First-principles data

Crystal & Functional & Remark & Result \\
\hline
single tungsten adatom on Al(111) whose surface layer is a quarter Ru & transition-state theory on RPBE with r²SCAN+rVV10's prefactor & not checked against measurements; the search for paths was incomplete; a lower route may have been missed; a lower site may have been missed; the adatom is metastable, as it's lower once it enters or rearranges the surface; a saddle lies slightly off the traced path; the adatom is partly embedded, or the surface buckles under it; probably depends on the cell's size; functionals disagree on its spin; the added element's arrangement is assumed; the prefactor is assumed, and may be tenfold off & site-exchange rate per path with a top-layer atom, 25 °C 1.4e+11 s⁻¹; site-exchange rate per path with a top-layer atom, 100 °C 2.9e+11 s⁻¹ \\
a single W adatom on Mo(110) with Ag in a quarter of its top layer & transition-state theory on PBEsol with r²SCAN+rVV10's prefactor & not checked against measurements; the adatom is metastable, as it's lower once it enters or rearranges the surface; the added element's arrangement is assumed; the prefactor is assumed, and may be tenfold off & site-exchange rate per path with a top-layer atom, 25 °C 1.3e-18 s⁻¹; site-exchange rate per path with a top-layer atom, 100 °C 1.6e-12 s⁻¹; site-exchange rate per path with a top-layer atom, 250 °C 1.4e-05 s⁻¹; site-exchange rate per path with a top-layer atom, 400 °C 0.095 s⁻¹ \\
a single Al adatom on Au(111) under 1.5% of biaxial compression & transition-state theory on RPBE with r²SCAN+rVV10's prefactor & not checked against measurements; the prefactor is assumed, and may be tenfold off & site-exchange rate per path with a top-layer atom, 25 °C 9.2e+10 s⁻¹ \\
isolated Re adatom on W(100) & transition-state theory on PBEsol with r²SCAN+rVV10's prefactor & the same calculation in r2SCAN+rVV10 missed its lab check on barriers; the prefactor is assumed, and may be tenfold off & site-exchange rate per path with a top-layer atom, 25 °C 3e-19 s⁻¹; site-exchange rate per path with a top-layer atom, 100 °C 5.1e-13 s⁻¹; site-exchange rate per path with a top-layer atom, 250 °C 6.5e-06 s⁻¹; site-exchange rate per path with a top-layer atom, 400 °C 0.056 s⁻¹ \\
isolated W adatom on Ag(110) & transition-state theory on r²SCAN+rVV10 & this method missed its lab check on barriers; the adatom is metastable, as it's lower once it enters or rearranges the surface; the prefactor is assumed, and may be tenfold off; only a scale, as the barrier is under 3 kT & site-exchange rate per path with a top-layer atom, 250 °C 1.9e+11 s⁻¹; site-exchange rate per path with a top-layer atom, 400 °C 3.3e+11 s⁻¹ \\